Calculated properties

Calculations on a Li interstitial (Liᵢ) in rhombohedral Bi₃InO₆ (#148) with r2SCAN, against HSE06's band edges yield a defect's donor level, below the conduction-band bottom of 0.52 eV, a defect's acceptor level, above the valence-band top of 2.91 eV and a defect's deepest level, from the nearer band edge of 0.52 eV.
Calculations on Na on the Zn site (Na_Zn) in orthorhombic ordered Hg₀.₂₅Zn₀.₇₅S (#31) with r2SCAN, against HSE06's band edges yield a defect's donor level, below the conduction-band bottom of 1.97 eV, a defect's acceptor level, above the valence-band top of 0.45 eV and a defect's deepest level, from the nearer band edge of 0.45 eV.
With r2SCAN, against HSE06's band edges, we obtain for Sn on the Sc site (Sn_Sc) in monoclinic Sr₂Sc₂O₅ (#12) a defect's donor level, below the conduction-band bottom of 1.60 eV, a defect's acceptor level, above the valence-band top of 3.66 eV and a defect's deepest level, from the nearer band edge of 1.60 eV.
With r2SCAN, against HSE06's band edges, we obtain for interstitial As in Al5C3N (P63/mmc) a defect's donor level, below the conduction-band bottom of 1.00 eV, a defect's acceptor level, above the valence-band top of 1.32 eV and a defect's deepest level, from the nearer band edge of 1.00 eV.
Calculations on Cu on the Ga site (Cu_Ga) in cubic ordered Ga₀.₂₅Al₀.₇₅P (#215) with r2SCAN, against HSE06's band edges yield a defect's donor level, below the conduction-band bottom of 2.14 eV, a defect's acceptor level, above the valence-band top of 0.82 eV, a defect's deepest level, from the nearer band edge of 0.98 eV, a peak of the defect's emission of 1.16 eV and a defect's classical barrier to capture of 1.98 eV.
Calculations on interstitial N in Ta3N5 (Cmcm) with r2SCAN, against HSE06's band edges yield a defect's donor level, below the conduction-band bottom of 1.21 eV, a defect's acceptor level, above the valence-band top of 2.14 eV and a defect's deepest level, from the nearer band edge of 1.02 eV.
With r2SCAN, against HSE06's band edges, we obtain for interstitial Li in PbZrO3 (Pbam) a defect's donor level, below the conduction-band bottom of 0.17 eV, a defect's acceptor level, above the valence-band top of 3.68 eV and a defect's deepest level, from the nearer band edge of 0.17 eV.
With r2SCAN, against HSE06's band edges, we obtain for a Zn interstitial (Znᵢ) in cubic LaY₃O₆ (#206) a defect's donor level, below the conduction-band bottom of 1.18 eV, a defect's acceptor level, above the valence-band top of 4.60 eV and a defect's deepest level, from the nearer band edge of 1.18 eV.
With r2SCAN, against HSE06's band edges, we obtain for interstitial Ag in Ba2Bi2O5 (P21/c) a defect's donor level, below the conduction-band bottom of 0.49 eV, a defect's deepest level, from the nearer band edge of 0.49 eV and a defect's acceptor level, above the valence-band top of 2.45 eV.
With r2SCAN+rVV10, against HSE06's band edges, we obtain for Li on the Zn site (Li_Zn) in monoclinic Zn(N₃)₂ (#14) a defect's donor level, below the conduction-band bottom of 1.96 eV, a defect's acceptor level, above the valence-band top of 3.35 eV, a defect's deepest level, from the nearer band edge of 1.96 eV, a peak of the defect's emission of 0.70 eV and a defect's classical barrier to capture of 0.05 eV.
Calculations on a Co interstitial (Coᵢ) in orthorhombic BaGa₂Sb₂ (#62) with r2SCAN+rVV10, against HSE06's band edges yield a defect's donor level, below the conduction-band bottom of 0.13 eV and a defect's deepest level, from the nearer band edge of 0.13 eV.
With r2SCAN, against HSE06's band edges, we obtain for a Cu interstitial (Cuᵢ) in monoclinic Bi₁₄Mo₅O₃₆ (#5) a defect's donor level, below the conduction-band bottom of 0.75 eV, a defect's acceptor level, above the valence-band top of 2.88 eV and a defect's deepest level, from the nearer band edge of 1.62 eV.
Calculations on Fe on the Ge site (Fe_Ge) in orthorhombic Ag₂CdGeS₄ (#33) with r2SCAN, against HSE06's band edges yield a defect's donor level, below the conduction-band bottom of 1.59 eV, a defect's acceptor level, above the valence-band top of 0.87 eV and a defect's deepest level, from the nearer band edge of 0.87 eV.
Calculations on interstitial N in AlTaO4 (Pbcn) with r2SCAN, against HSE06's band edges yield a defect's donor level, below the conduction-band bottom of 3.03 eV, a defect's acceptor level, above the valence-band top of 3.12 eV and a defect's deepest level, from the nearer band edge of 1.93 eV.
With r2SCAN+rVV10, against HSE06's band edges, we obtain for interstitial H in cinnabar (HgS) (P3221) a defect's donor level, below the conduction-band bottom of 0.23 eV, a defect's acceptor level, above the valence-band top of 1.98 eV and a defect's deepest level, from the nearer band edge of 0.23 eV.
With r2SCAN, against HSE06's band edges, we obtain for interstitial Pb in Pb4Zr3TiO12 (I4mm) a defect's donor level, below the conduction-band bottom of 0.26 eV and a defect's deepest level, from the nearer band edge of 1.37 eV.